Simulation summary

Sb6WO12 [R-3]; HSE06; density ρ 5.678 g/cc; mean distance to the closest neighbouring atom 1.958 Å; a 11.00 Å; lattice parameter c 9.269 Å; average of the 7 shortest interatomic distances from the Sb site 2.678 Å
AgCd2GaS4 [I-42m, tetragonal]; r2SCAN; ΔEf -0.7 eV/atom
MnSbS2Br [C2/m], -3% biaxial strain in the (001) plane; HSEsol; largest atomic spin magnetic moment 4.529 μB
NbTi2SSe5 [P3m1]; vdW-DF; calculated band-gap energy 0.0 eV
MnHgF2 [C2/m, monoclinic]; HSE06; calculated band-gap energy 0.7 eV
Na2ThSb2 [P-3m1, trigonal]; r2SCAN; effective mass of electrons 0.64 m_0
V2NbIr3 [P4/mmm, tetragonal]; r²SCAN+SOC; calculated band-gap energy 0.0 eV
Mo4Rh8Co3Ni [Cm, monoclinic]; BEEF-vdW; DOS within ~0.4 eV of EF 0.866 states/eV per atom; DOS spin polarization near EF -5.74 %; largest atomic spin magnetic moment 1.077 μB
Mg2CuGaSe4 [Aem2]; AK13 (remark: doubtful); direction-averaged hole mass mh (harmonic mean) 1.315 m_0
HfCr2N [Cmmm, orthorhombic]; SevenNet-l3i5 (machine-learned potential); ΔEf -0.4 eV/atom
PdCrSe4 [P2/m, monoclinic], AFM stacking of FM (010) layers; HSE06; largest atomic spin magnetic moment 3.000 μB
LaAg5Se4 [C2/m, monoclinic], +0.8% isotropic strain within the (100) plane; SG4; atomic volume 23 Å³/atom
tetragonal La2CoO4 [I4/mmm]; PBEsol; calculated band-gap energy 0.0 eV
Hg2Cd6S7Se [P3m1, trigonal]; r2SCAN; atomic volume 26 Å³/atom
Fe2Pd6Au [Fmmm, orthorhombic], AFM stacking of FM (110) layers; r2SCAN; magnetization M 0.0 μB per atom
PbMg5S4Se2 [P3m1, trigonal]; PBEsol (remark: doubtful); direction-averaged hole mass mh (harmonic mean) 2.687 m_0